DFT results

Sn₈PbSi (I-4, tetragonal)
functional: PBEsol
remark: without LO-TO splitting
highest optical phonon frequency at Γ: 308 cm⁻¹

YRu₂Ga₂C (P4/mmm, tetragonal)
functional: PBEsol
remark: without LO-TO splitting
highest optical phonon frequency at Γ: 523 cm⁻¹

1T-NbSe₂, uniaxial strain ε = -0.75% along [1-100]
functional: r2SCAN+D3(BJ)
remark: without LO-TO splitting
highest optical phonon frequency at Γ: 312 cm⁻¹

Sr₂H₃Br (P-3m1, trigonal)
functional: r2SCAN+D3(BJ)
remark: without LO-TO splitting
highest optical phonon frequency at Γ: 1034 cm⁻¹